Computed values

Task: estimate the r²SCAN-D4//ωB97X-D3(BJ) result for gaseous OsI2⁺ (sextet, cation of: osmium diiodide) (remark: the doublet is spin-contaminated, so the true gap may differ much).
Answer: electronic energy of the doublet relative to the sextet 0.64 eV

Q: What does B2GP-PLYP-D3(BJ)//ωB97X-D3(BJ) give for gaseous FeF2(CO)4⁺ (sextet, cation of: tetracarbonyldifluoroiron) (remark: a ground state's spin is unsure)?
A: The electronic energy of the doublet relative to the sextet is 0.57 eV.

Task: estimate the B2GP-PLYP-D3(BJ)//ωB97X-D3(BJ) result for gaseous Mo(MeCp) (name: (methylcyclopentadienyl)molybdenum).
Answer: electronic energy of the doublet relative to the sextet 0.09 eV and electronic energy of the quartet relative to the sextet 0.08 eV

Task: estimate the B2GP-PLYP-D3(BJ)//ωB97X-D3(BJ) result for gaseous Mo(CO)(PF3)⁺ (sextet, cation of: carbonyl(trifluorophosphine)molybdenum) (remark: the doublet is spin-contaminated, so the true gap may differ much; a ground state's spin is unsure).
Answer: electronic energy of the doublet relative to the sextet 0.58 eV

Q: What does B2GP-PLYP-D3(BJ)//ωB97X-D3(BJ) give for gaseous Mo(iPrCp)H⁻ (sextet, anion of: hydrido(isopropylcyclopentadienyl)molybdenum) (remark: a ground state's spin is unsure)?
A: The electronic energy of the doublet relative to the sextet is -0.04 eV and the electronic energy of the quartet relative to the sextet is 0.21 eV.

Q: What does r²SCAN-D4//ωB97X-D3(BJ) give for gaseous OsO⁺ (sextet, cation of: osmium monoxide) (remark: the doublet is spin-contaminated, so the true gap may differ much; a ground state's spin is unsure)?
A: The electronic energy of the doublet relative to the sextet is 0.41 eV.

Q: What does B2GP-PLYP-D3(BJ)//ωB97X-D3(BJ) give for gaseous Cr(PF3)3⁻ (sextet, anion of: tris(trifluorophosphine)chromium) (remark: a ground state's spin is unsure)?
A: The electronic energy of the doublet relative to the sextet is -0.05 eV and the electronic energy of the quartet relative to the sextet is 0.24 eV.